Computed values

* Zn3Hf2O7 (space group Cmc21): r²SCAN density 8.13 g/cm³, energy above competing phases 101 meV/atom, cohesive energy 5.70 eV/atom